Calculated properties

- Mo(PF3)6* → Mo(PF3)5* + PF3* on Si-terminated Mo3Si(110): harmonic transition-state theory on optB88-vdW//rev-vdW-DF2 (remark: the same calculation in rev-vdW-DF2 missed its lab check on barriers) log10 of the forward rate constant in s⁻¹ at 200 °C 0.4, log10 of the forward rate constant in s⁻¹ at 300 °C 2.7, log10 of the forward rate constant in s⁻¹ at 400 °C 4.3, log₁₀ of the surface reaction probability per collision from the gas phase at 300 °C -10.0
- the reaction BH3* + F* → BH2* + HF* on W(110): harmonic transition-state theory on rev-vdW-DF2 (remark: this method missed its lab check on barriers) log10 of the site-normalized forward rate constant in s⁻¹ at unit coverages, 200 °C -4.4, log10 of the site-normalized forward rate constant in s⁻¹ at unit coverages, 300 °C -1.4, log10 of the site-normalized forward rate constant in s⁻¹ at unit coverages, 400 °C 0.8, log10 of the site-normalized backward rate constant in s⁻¹ at unit coverages, 300 °C 8.8
- the reaction RhF4* → RhF3* + F* on Si-terminated MnP-type RhSi(011) (axes b < a < c): harmonic transition-state theory on r²SCAN+rVV10//rev-vdW-DF2 (remark: the same calculation in rev-vdW-DF2 missed its lab check on barriers; the saddle is mainly another motion than the bond's breaking; further bonds break past the saddle) log10 of the forward rate constant in s⁻¹ at 200 °C 11.2, log10 of the forward rate constant in s⁻¹ at 300 °C 11.4, log10 of the forward rate constant in s⁻¹ at 400 °C 11.5, log10 of the site-normalized backward rate constant in s⁻¹ at unit coverages, 300 °C 2.0
- the reaction SiHCH3* → CH3* + SiH* on Si-terminated NbSi2(10-12): harmonic transition-state theory on rev-vdW-DF2 (remark: this method missed its lab check on barriers) log10 of the forward rate constant in s⁻¹ at 200 °C 0.9, log10 of the forward rate constant in s⁻¹ at 300 °C 3.0, log10 of the forward rate constant in s⁻¹ at 400 °C 4.5, log10 of the site-normalized backward rate constant in s⁻¹ at unit coverages, 300 °C 2.3
- reaction Ru(acac)(CO)* → Ru(acac)* + CO* on Ru(0001), acac: acetylacetonate: harmonic transition-state theory on r²SCAN+rVV10//rev-vdW-DF2 (remark: the same calculation in rev-vdW-DF2 missed its lab check on barriers) log10 of the forward rate constant in s⁻¹ at 200 °C 11.6, log10 of the forward rate constant in s⁻¹ at 300 °C 11.6, log10 of the forward rate constant in s⁻¹ at 400 °C 11.6, log10 of the site-normalized backward rate constant in s⁻¹ at unit coverages, 300 °C 12.2
- dissociation of adsorbed CH3C(C)CH3 into adsorbed CH3C(C)CH2 and H on Mo/N-terminated β-Mo2N(001): harmonic transition-state theory on RPBE//rev-vdW-DF2 log10 of the forward rate constant in s⁻¹ at 200 °C 4.0, log10 of the forward rate constant in s⁻¹ at 300 °C 5.5, log10 of the forward rate constant in s⁻¹ at 400 °C 6.5, log10 of the site-normalized backward rate constant in s⁻¹ at unit coverages, 300 °C 6.1
- Al(CH3)2Cl* + RuF5* -> Al(CH3)2ClF* + RuF4* on Al-terminated RuAl (100): harmonic transition-state theory on r²SCAN+rVV10//rev-vdW-DF2 (remark: the same calculation in rev-vdW-DF2 missed its lab check on barriers) log10 of the site-normalized forward rate constant in s⁻¹ at unit coverages, 200 °C 8.0, log10 of the site-normalized forward rate constant in s⁻¹ at unit coverages, 300 °C 9.0, log10 of the site-normalized forward rate constant in s⁻¹ at unit coverages, 400 °C 9.6, log10 of the site-normalized backward rate constant in s⁻¹ at unit coverages, 300 °C -10.7
- the reaction CH3CH(CH2)NC(CH3)O* → CH3CH(CH)NC(CH3)O* + H* on Co(0001): harmonic transition-state theory on r²SCAN+rVV10//rev-vdW-DF2 (remark: the same calculation in rev-vdW-DF2 missed its lab check on barriers) log10 of the forward rate constant in s⁻¹ at 200 °C 7.4, log10 of the forward rate constant in s⁻¹ at 300 °C 8.4, log10 of the forward rate constant in s⁻¹ at 400 °C 9.2, log10 of the site-normalized backward rate constant in s⁻¹ at unit coverages, 300 °C 7.0
- the reaction Mo(CH2CHCHCH2)* → Mo(CH2CHCCH2)* + H* on Mo(110): harmonic transition-state theory on r²SCAN+rVV10//rev-vdW-DF2 (remark: the same calculation in rev-vdW-DF2 missed its lab check on barriers) log10 of the forward rate constant in s⁻¹ at 200 °C 4.6, log10 of the forward rate constant in s⁻¹ at 300 °C 6.3, log10 of the forward rate constant in s⁻¹ at 400 °C 7.4
- reaction Al(CH3CH(CH2)CH3)3Cl* → Al(CH3CH(CH2)CH3)2Cl* + CH3CH(CH2)CH3* on Al-terminated γ-TiAl(110): harmonic transition-state theory on RPBE//rev-vdW-DF2 (remark: only an estimate, as no saddle converged) log10 of the forward rate constant in s⁻¹ at 200 °C 8.9, log10 of the forward rate constant in s⁻¹ at 300 °C 9.7, log10 of the forward rate constant in s⁻¹ at 400 °C 10.2, log10 of the site-normalized backward rate constant in s⁻¹ at unit coverages, 300 °C 6.7
- reaction tmeda* → CH3N(CH3)CH2CHN(CH3)CH3* + H* on Ni-terminated δ-Ni2Si(100) (axes b < a < c), tmeda: tetramethylethylenediamine: harmonic transition-state theory on RPBE//rev-vdW-DF2 log10 of the forward rate constant in s⁻¹ at 200 °C 1.3, log10 of the forward rate constant in s⁻¹ at 300 °C 3.5, log10 of the forward rate constant in s⁻¹ at 400 °C 5.0, log10 of the site-normalized backward rate constant in s⁻¹ at unit coverages, 300 °C 5.9, log₁₀ of the surface reaction probability per collision from the gas phase at 300 °C -10.2
- the reaction ZrI4* + Si* → ZrI3* + SiI* on Si-terminated ZrSi2(021) (axes c < a < b): harmonic transition-state theory on rev-vdW-DF2 (remark: this method missed its lab check on barriers) log10 of the site-normalized forward rate constant in s⁻¹ at unit coverages, 200 °C 8.3, log10 of the site-normalized forward rate constant in s⁻¹ at unit coverages, 300 °C 9.0, log10 of the site-normalized forward rate constant in s⁻¹ at unit coverages, 400 °C 9.4, log10 of the site-normalized backward rate constant in s⁻¹ at unit coverages, 300 °C 5.7
- RuCl2(CO)2(a) → RuCl(CO)2(a) + Cl(a) on the (110) face of CsCl-prototype RuSi terminated by both Ru and Si: harmonic transition-state theory on rev-vdW-DF2 (remark: this method missed its lab check on barriers; the saddle has no imaginary mode on a rigid slab) log10 of the forward rate constant in s⁻¹ at 200 °C 5.6, log10 of the forward rate constant in s⁻¹ at 300 °C 6.9, log10 of the forward rate constant in s⁻¹ at 400 °C 7.9, log10 of the site-normalized backward rate constant in s⁻¹ at unit coverages, 300 °C 7.6
- H transfer from adsorbed CH3NH to the Ni/Si-terminated NiSi(010) surface (unit cell with b < a < c) to give CH3N* and H*: harmonic transition-state theory on RPBE//rev-vdW-DF2 log10 of the forward rate constant in s⁻¹ at 200 °C 3.8, log10 of the forward rate constant in s⁻¹ at 300 °C 5.5, log10 of the forward rate constant in s⁻¹ at 400 °C 6.7, log10 of the site-normalized backward rate constant in s⁻¹ at unit coverages, 300 °C 2.3
- I transfer from adsorbed SiClI2 to the Si/Ti-terminated C54-TiSi2(131) surface (unit cell with a < b < c) to give SiClI* and I*: harmonic transition-state theory on optB88-vdW//rev-vdW-DF2 (remark: the same calculation in rev-vdW-DF2 missed its lab check on barriers) log10 of the forward rate constant in s⁻¹ at 200 °C 12.3, log10 of the forward rate constant in s⁻¹ at 300 °C 12.3, log10 of the forward rate constant in s⁻¹ at 400 °C 12.3, log10 of the site-normalized backward rate constant in s⁻¹ at unit coverages, 300 °C 3.0
- the reaction Ta(NH2)I4* → Ta(HI)(NH)I3* on N-terminated ε-TaN(10-11): harmonic transition-state theory on rev-vdW-DF2 (remark: this method missed its lab check on barriers; the barrier may be far too high, as the path may not begin at the reactant's lowest pose; only an estimate, as no saddle converged; a reactant or product has no intact minimum) log10 of the forward rate constant in s⁻¹ at 200 °C -17.7, log10 of the forward rate constant in s⁻¹ at 300 °C -12.1, log10 of the forward rate constant in s⁻¹ at 400 °C -8.2
- reaction ScCp3* → ScCp2* + (Cp)* on Al/Sc-terminated Al3Sc(111): harmonic transition-state theory on RPBE//rev-vdW-DF2 (remark: no saddle, as the path falls straight to the products) log10 of the forward rate constant in s⁻¹ at 200 °C 9.0, log10 of the forward rate constant in s⁻¹ at 300 °C 9.6, log10 of the forward rate constant in s⁻¹ at 400 °C 9.9, log10 of the site-normalized backward rate constant in s⁻¹ at unit coverages, 300 °C 6.9, log₁₀ of the surface reaction probability per collision from the gas phase at 300 °C -6.6
- CH2CC* → CHCC* + H* on Co/Si-terminated CoSi(100): harmonic transition-state theory on optB88-vdW//rev-vdW-DF2 (remark: the same calculation in rev-vdW-DF2 missed its lab check on barriers) log10 of the forward rate constant in s⁻¹ at 200 °C 4.5, log10 of the forward rate constant in s⁻¹ at 300 °C 5.9, log10 of the forward rate constant in s⁻¹ at 400 °C 6.8, log10 of the site-normalized backward rate constant in s⁻¹ at unit coverages, 300 °C 7.2
- the reaction Co(tmeda)Cl* + AlH(CH3)2Cl* → Co(tmeda)(CH3)Cl* + AlH(CH3)Cl* on Al/Co-terminated CoAl(110), tmeda: tetramethylethylenediamine: harmonic transition-state theory on optB88-vdW//rev-vdW-DF2 (remark: the same calculation in rev-vdW-DF2 missed its lab check on barriers; only an estimate, as no saddle converged) log10 of the site-normalized forward rate constant in s⁻¹ at unit coverages, 200 °C -1.1, log10 of the site-normalized forward rate constant in s⁻¹ at unit coverages, 300 °C 1.1, log10 of the site-normalized forward rate constant in s⁻¹ at unit coverages, 400 °C 2.6, log10 of the site-normalized backward rate constant in s⁻¹ at unit coverages, 300 °C 3.9
- the reaction Pt(MeCp)(CH3)3* → Pt(cyclo[C(CH2)CHCHCHCH])(CH3)3* + H* on Si-terminated PtSi(011) (axes b < a < c): harmonic transition-state theory on rev-vdW-DF2 (remark: this method missed its lab check on barriers) log10 of the forward rate constant in s⁻¹ at 200 °C 5.3, log10 of the forward rate constant in s⁻¹ at 300 °C 6.6, log10 of the forward rate constant in s⁻¹ at 400 °C 7.5, log₁₀ of the surface reaction probability per collision from the gas phase at 300 °C -3.2
- the reaction CH2CCH* → CH2CC* + H* on Ir(211): harmonic transition-state theory on rev-vdW-DF2 (remark: this method missed its lab check on barriers) log10 of the forward rate constant in s⁻¹ at 200 °C 9.5, log10 of the forward rate constant in s⁻¹ at 300 °C 10.2, log10 of the forward rate constant in s⁻¹ at 400 °C 10.7, log10 of the site-normalized backward rate constant in s⁻¹ at unit coverages, 300 °C 5.4
- Al(CH3CH(CH2)CH3)2 + RhCl3 → Al(CH3CH(CH2)CH3)2Cl + RhCl2 (all species adsorbed, RhAl(110), Al/Rh termination): harmonic transition-state theory on rev-vdW-DF2 (remark: this method missed its lab check on barriers) log10 of the site-normalized forward rate constant in s⁻¹ at unit coverages, 200 °C 5.3, log10 of the site-normalized forward rate constant in s⁻¹ at unit coverages, 300 °C 6.6, log10 of the site-normalized forward rate constant in s⁻¹ at unit coverages, 400 °C 7.6
- reaction Ti(N(CH3)2)2(C2H5)Cl* → Ti(N(CH3)2)2Cl* + C2H5* on Al-terminated Al3Ti(110): harmonic transition-state theory on RPBE//rev-vdW-DF2 log10 of the forward rate constant in s⁻¹ at 200 °C 9.7, log10 of the forward rate constant in s⁻¹ at 300 °C 10.4, log10 of the forward rate constant in s⁻¹ at 400 °C 10.9, log10 of the site-normalized backward rate constant in s⁻¹ at unit coverages, 300 °C 1.2
- carbon-depositing step CNH2* → NH2* + C* on mixed nitrogen/titanium-terminated TiN(100): harmonic transition-state theory on r²SCAN+rVV10//rev-vdW-DF2 (remark: the same calculation in rev-vdW-DF2 missed its lab check on barriers) log10 of the forward rate constant in s⁻¹ at 200 °C 8.2, log10 of the forward rate constant in s⁻¹ at 300 °C 9.2, log10 of the forward rate constant in s⁻¹ at 400 °C 9.9, log10 of the site-normalized backward rate constant in s⁻¹ at unit coverages, 300 °C 5.4